Calculated properties

With r2SCAN+rVV10//rev-vdW-DF2, we obtain for AlF2(ads) → AlF(ads) + F(ads) on the Ir(111) surface (remark: the same calculation in rev-vdW-DF2 missed its lab check) an energy barrier for the surface reaction from the adsorbed initial state of 1.31 eV. Calculations on cleavage of iodine from surface-bound CH3I, with CH3 and I both staying adsorbed, on Al3Ti(110) terminated by aluminum with rev-vdW-DF2 (remark: this method missed its lab check) yield an energy barrier for the surface reaction from the adsorbed initial state of 0.53 eV and an apparent activation barrier, referenced to the gas-phase reactant of 0.09 eV. With r2SCAN+rVV10//rev-vdW-DF2, we obtain for the dissociation of adsorbed HBr into adsorbed Br and H on Si-terminated tetragonal MoSi2(112) (remark: the same calculation in rev-vdW-DF2 missed its lab check) an energy barrier for the surface reaction from the adsorbed initial state of 0.08 eV and an apparent activation barrier, referenced to the gas-phase reactant of -0.24 eV. With optB88-vdW//rev-vdW-DF2, we obtain for the reaction RuO(cod)* → Ru(cod)* + O* on Ru(0001) (cod: 1,5-cyclooctadiene) (remark: the same calculation in rev-vdW-DF2 missed its lab check) an energy barrier for the surface reaction from the adsorbed initial state of 0.28 eV.